•Ge≡Ge3 defect near the Al2O3/Ge(001) interface, 0.7 Å into the Ge from interface 1, the upper (001) face of Ge against Al2O3, total charge 0, reaction: Ge-H + H2O → Ge-OH + H2 by r2SCAN meta-GGA (remark: one path at one site in one model; an end point may not be fully relaxed; the path dips below its start; not checked against measurements) => EFS − EIS 0.16 eV
Ge_2Si≡Ge• near SiO2 on relaxed Si0.25Ge0.75(001), 0.5 Å into the Si0.25Ge0.75 from interface 2, total charge 0, reaction: Ge• + HCl → Ge-Cl + H by HISS (remark: one path at one site in one model; not checked against measurements) => EFS − EIS 1.14 eV
oxygen vacancy near the Al2O3/In0.5Ga0.5As(110) interface, 1.1 Å into the amorphous Al2O3 from interface 1, the upper (110) face of In0.5Ga0.5As against Al2O3, total charge +1, reaction: H in the O vacancy → the vacancy + H on a nearby anion by HSE06 hybrid DFT (remark: one path at one site in one model; the reactants have a lower arrangement; not checked against measurements) => EFS − EIS 0.90 eV
a regular As-As bond near the interface of Al2O3 on As-terminated GaAs(001), 1.0 Å into the GaAs from interface 1, the upper As-terminated (001) face of GaAs against Al2O3, total charge 0, reaction: among the atoms of As-As + HF, a step that breaks As-H and forms As-H by HSE06 hybrid DFT (remark: one path at one site in one model; not checked against measurements) => EFS − EIS 0.55 eV
Si_2O≡Si dangling bond near the Si(001)/Al2O3 interface, 0.6 Å into the Si from interface 2, the lower (001) face of Si against Al2O3, total charge 0, reaction: Si• + HF → Si-F + H by r²SCAN+rVV10 (remark: one path at one site in one model; the released atom ends up bonded, not free; an end point may not be fully relaxed; the path dips below its start; not checked against measurements) => EFS − EIS -0.77 eV
SiO2 on Si0.5Ge0.5(001) strained to Si, Si dangling bond (backed by two Si and one Ge, a model of the Pb1 centre) near the interface, 1.0 Å into the Si0.5Ge0.5 from interface 1, total charge 0, reaction: Si• + HCl → Si-Cl + H by RPBE (remark: one path at one site in one model; not checked against measurements) => EFS − EIS 1.48 eV
Si dangling bond (backed by one Ge, one O and one Si) near the interface of HfO2/SiO2 on Si0.5Ge0.5(001) strained to Si, 0.4 Å into the Si0.5Ge0.5 from interface 4, the lower (001) face of Si0.5Ge0.5 against SiO2, total charge 0, reaction: Si• + H2O → Si-OH + H by RPBE (remark: one path at one site in one model; the released atom ends up bonded, not free; not checked against measurements) => EFS − EIS -0.11 eV
dangling bond on an N atom bonded to two Si, near Si3N4/polar-Al0.25Ga0.75N interfaces, 2.7 Å into the amorphous Si3N4 from interface 1, the metal face, (0001), of Al0.25Ga0.75N against Si3N4, total charge +1, reaction: among the atoms of N-H + H on an anion, a step that breaks Al-H, N-H and N-H and forms H-H and N-H by HSE06 hybrid DFT (remark: one path at one site in one model; not checked against measurements) => EFS − EIS 0.12 eV
Si dangling bond back-bonded to two C and one O near the SiO2/3C-SiC(001) interface, 0.8 Å into the 3C-SiC from interface 1, total charge 0, reaction: Si• + H2O → Si-OH + H by HSE06 hybrid DFT (remark: one path at one site in one model; the bonds that change differ from those named; the products have a lower arrangement; not checked against measurements) => EFS − EIS 1.74 eV
regular Si-N bond adjacent to the Si3N4/Si(001) interface, 1.7 Å into the amorphous Si3N4 from interface 2, total charge 0, reaction: among the atoms of Si-N + H2, a step that breaks H-H and forms Si-H and N-H by r²SCAN+rVV10 (remark: one path at one site in one model; not checked against measurements) => EFS − EIS 1.29 eV
a regular Si-O bond near the interface of Si4O5N2 on Si(001), 1.4 Å into the amorphous Si4O5N2 from interface 1, total charge 0, reaction: among the atoms of Si-O + H2O, a step that breaks O-H and forms Si-O and O-H by RPBE (remark: one path at one site in one model; not checked against measurements) => EFS − EIS 1.34 eV
In dangling bond with two As and one O back bonds near the interface between HfO2 and In-terminated InAs(001), 0.3 Å into the InAs from interface 1, the upper cation-terminated (001) face of InAs against HfO2, total charge 0, reaction: among the atoms of In• + HF, a step that breaks As-In and F-H and forms As-H by LC-ωPBE (remark: one path at one site in one model; the start was held apart, and is no minimum; the path dips below its start; not checked against measurements) => EFS − EIS -0.65 eV